First-principles data

Crystal; Case; Theory; Remark; Result
substitutional Al impurity (Ga or In site) at the In0.25Ga0.75N/GaN(0001) interface; 2.85×10¹⁴ cm⁻²; r2SCAN meta-GGA; -; "ΔE (substituting for Ga in bulk GaN, relative to the main interface site) 0.07 eV; E(Ga site, 5th atomic layer of GaN) − E(main interface site) 0.06 eV; energy relative to the main interface site (Ga site, third atomic layer of GaN) 0.07 eV; energy difference ΔE for Ga-site substitution in the first GaN atomic layer, measured from the main interface site 0.05 eV; energy change on moving the impurity from the main interface site to the Ga site in the second atomic layer of In0.25Ga0.75N 0.00 eV; ΔE (substituting for Ga in bulk In0.25Ga0.75N, relative to the main interface site) -0.01 eV"
interface between NiAl (110) and TiO2-terminated SrTiO3 (001); -; r2SCAN+rVV10; -; interface distance d_int 2.05 Å
orthorhombic GdAlO3 (001)/cubic LiCl (100) stack; -; r2SCAN+rVV10; -; "work of interfacial separation 0.77 J m-2; smallest cross-interface atomic separation 1.91 Å; interfacial dipole energy 0.09 eV"
interface between Au (111) and ZnWO4 (010); -; r2SCAN+rVV10; this method failed a lab check: a work of adhesion's change between two substrates; "work of separation (WoS) 0.59 J m-2; work of adhesion Wad (at most 2γ_metal) 0.59 J m-2; Young contact angle θY 121 degrees"